First-principles data

- Ag3Au5Zn8 (No. 221): MACE-MPA-0 (machine-learned potential) energy of mixing from AgZn and AuZn in the Pm-3m structure -12.16 meV/atom, Poisson's ratio (Hill average) 0.422